Task: estimate the HSE06 result for the Hf-H pair (Hf$_{Ge}$–H$_{i}$) in alpha-quartz GeO$_2$ (charge 0, spin 1/2, about C1 symmetry, nucleus: O with 1 H at 0.98 Å, 1 Hf at 2.02 Å and 1 Ge at 2.18 Å, 2.18 Å from the atom with the most spin) (remark: this charge is never the stable one).
Answer: atomic p spin population ρ$_p$ (PAW sphere) 0.122 electrons

Task: estimate the ωB97X-D3(BJ) result for the entrance-channel complex of the gas-phase GaF$_3$ + CH$_3$CH$_2$OH → Ga(CH$_3$CH$_2$O)F$_2$ + HF protolysis (multiplicity: singlet).
Answer: molar entropy at 298 K and 1 bar referenced to the isolated reactants -149.4 J/(mol K) and sum of Hirshfeld atomic charges Σq over the fragment from reactant 1 -0.33 e

Task: estimate the r²SCAN result for La_i at the core of the undissociated 60° dislocation in Si in Fd$\bar{3}$m (Burgers vector 1/2⟨110⟩, line along ⟨110⟩, glide plane (111), core structure: glide set, with a 5/7 ring and its core atoms paired along the line, one defect per 15.4 Å of line) (remark: this method missed its lab check).
Answer: defect–dislocation binding energy at E$_F$ = E$_V$ + 0.21 eV, positive for attraction 4.23 eV and defect–dislocation binding energy at E$_F$ = E$_V$ + 0.34 eV, positive for attraction 4.23 eV

Task: estimate the r²SCAN result for a freestanding 0.76-nm-diameter nanowire oriented along the [100] direction of tantalum carbide TaC in Fm$\bar{3}$m (18 atoms/cell, cell formula Ta$_9$C$_9$).
Answer: average relaxation-induced bond strain with respect to the ideal as-cut geometry -1.3 % and maximum internuclear distance across the wire 6.3 Å

Task: estimate the r²SCAN result for the Cu_Co-O_i pair in Co in Fm$\bar{3}$m (supercell of 108 sites, pair distance 3.95 Å, 1 shared host neighbour, O with 6 neighbouring Co).
Answer: local magnetic moment on Cu 0.03 Bohr magnetons and local magnetic moment on O 0.18 Bohr magnetons

Q: What does HSE06 give for Re at the Ti position in rutile TiO$_2$ (charge 0, spin 3/2, about D2h symmetry, nucleus: Ti with 6 O at 1.92 to 2.00 Å, 2.99 Å from the atom with the most spin, mean of 2 alike) (remark: not checked against measurements; the sign means little, as η is near 1)?
A: The ⁴⁷Ti quadrupolar coupling constant is -16.3 MHz and the EFG asymmetry (V$_{xx}$ − V$_{yy}$)/V$_{zz}$ is 0.98.

Q: What does PBE0-D3(BJ)//ωB97X-D3(BJ) give for the gas-phase ligand exchange SiH2I2 + AlI3 → SiHI3 + AlHI2 (remark: not checked against measurements)?
A: The reaction enthalpy ΔH$_r$ (298 K) is 62.4 kJ mol⁻¹.

Task: estimate the r²SCAN+rVV10 result for the band of the antisymmetric C-H stretch of CH3 bonded to Si (6 modes per cell) at the reacting site after the step N-H* + SiMe3(NMe2) → N-SiMe3* + HNMe2 on amorphous Si$_3$N$_4$ slab bearing 4.3 NH$_2$ and 4.3 NH per square nanometer of surface (slab model with a cell area of 1.2 nm²) (remark: such values missed their lab check in r2SCAN+rVV10; one small patch, and a learned potential made the glass; the product may have lower forms).
Answer: harmonic band position averaged over modes with intensities as weights 3086 cm^-1, Morse-estimated fundamental ν$_{01}$ 2958 cm^-1 and harmonic frequency ω of the deuterated analog (D for H) 2282 cm^-1

Task: estimate the r²SCAN result for a Zn atom (neighbours O at 1.95, 2.00 and 2.32 Å; H at 1.56 Å; nearest metal Zn at 2.77 Å; 1.56 Å from the defect) at an O vacancy holding one H (charge -1; as H on metal; the missing O was bonded to 1 Ga and 2 Zn; nearest metals Zn at 1.5 Å, Ga at 1.6 Å, Zn at 1.9 Å, Ga at 3.2 Å and Zn at 3.2 Å) in amorphous oxide of Ga and Zn in the atomic ratio 1:2 (remark: not checked against measurements; a learned potential made the glass; metals trap two of the electrons, and in HSE06 such forms are almost never as stable as charge +1; without the cell's charged background, about 0.2 eV higher per unit of positive charge; with the core hole its sign may differ).
Answer: Zn 1s BE shift (initial state only) vs. mean Zn BE of the defect-free film 0.27 eV and initial-state contribution to the Zn 1s binding energy shift, referenced to the same atom with no defect present 0.28 eV

Task: estimate the r²SCAN+rVV10 result for the band of the antisymmetric deformation of CH3 bonded to Si (mixed with the umbrella of CH3 bonded to N; 7 modes per cell) at the reacting site after the step SiMe3(NMe2) → SiMe3* + NMe2* on Au(111) with no preadsorbed species (slab model with a cell area of 1.2 nm²) (remark: such values missed their lab check in r2SCAN+rVV10; the real surface's full reconstruction is left out; the product may have lower forms).
Answer: harmonic band position averaged over modes with intensities as weights 1433 cm^-1 and harmonic frequency ω of the deuterated analog (D for H) 1045 cm^-1

Q: What does r²SCAN give for a Ga atom (bonded to 4 O; 3.14 Å from the defect) at an O vacancy holding one H (charge -1; as H on metal; the missing O was bonded to 2 In, 1 Ga and 1 Zn; nearest metals Ga at 1.6 Å, In at 2.1 Å, In at 2.2 Å, Zn at 2.9 Å and Zn at 3.0 Å) in amorphous In-Ga-Zn-O (In:Ga:Zn = 3:2:1) (remark: such values missed their lab check; a learned potential made the glass; it may ionize in a larger cell; metals trap two of the electrons, and in HSE06 such forms are almost never as stable as charge +1)?
A: The ⁷¹Ga quadrupolar coupling constant C_Q is 15.2 MHz and the electric-field-gradient (EFG) asymmetry η is 0.20.

Task: estimate the ωB97M-V/SMD//B3LYP-D4 with 12 explicit outer waters result for [Zr(P$_2$O$_7$)(H$_2$O)$_6$]⁰(aq) (square antiprismatic, singlet, ligand bound by 2 phosphoryl O; ligand, in any protonation state: pyrophosphate).
Answer: sum of IAO charges on the outer-shell water molecules 0.13 e

Task: estimate the CCSD(T)//ωB97X-D3(BJ) result for the gas-phase dissociation InMe2(SiCl3) → InMe(SiCl3) + CH3 (remark: not checked against measurements).
Answer: BDE at 0 K 2.69 eV

Q: What does optB86b-vdW give for a bilayer of GaSe-type Ga2SSe (S-Ga-Ga-Se from the bottom) on GaSe in AbbA CaaC stacking (sites lettered from the bottom, anions in capitals, strained to a common lattice) (remark: not checked against measurements)?
A: The VB edge position relative to E$_{vac}$ on the upper side is -5.557 eV and the conduction band edge E$_c$ relative to the vacuum level on the upper side is -4.088 eV.

Q: What does PBEsol on rescaled r²SCAN geometries give for a free-standing 0.75 nm thick (101) film of CuAl2 in I4/mcm (12 atomic layers, both faces Al-terminated and cut 0.34 Å above the next Cu layer, with 4.3 O atoms/nm² adsorbed in an ordered layer on the top face, 300 K, current along [010]) (remark: not checked against measurements)?
A: The Sharvin conductance per unit width with E$_F$ shifted by -0.2 eV is 4.85 G₀/nm, the Sharvin conductance per unit width with E$_F$ shifted by -0.1 eV is 4.39 G₀/nm, the Sharvin conductance per unit width with E$_F$ shifted by +0.1 eV is 4.57 G₀/nm and the Sharvin conductance per unit width with E$_F$ shifted by +0.2 eV is 5.24 G₀/nm.

Q: What does transition-state theory on RPBE with PBEsol's prefactor give for a single Sb adatom on the Hf(0001) surface (remark: the same calculation in r2SCAN+rVV10 missed its lab check on barriers; the slab's magnetism may be an artefact)?
A: The site-to-site jump frequency per path along the easiest direction at 25 °C is 1.1e+10 s⁻¹ and the site-to-site jump frequency per path along the easiest direction at 100 °C is 3e+10 s⁻¹.